With rev-vdW-DF2, we obtain for interstitial oxygen beneath the stepped Ru(101̄5) surface (most favorable subsurface site in the 2.15–4.3 Å depth range for the most weakly adsorbed atom at a coverage of 4.9 O atoms per nm² (5 per supercell), the rest left on the surface) (remark: this method missed its lab check on pure metals) an energy with respect to surface-adsorbed O of 3.79 eV.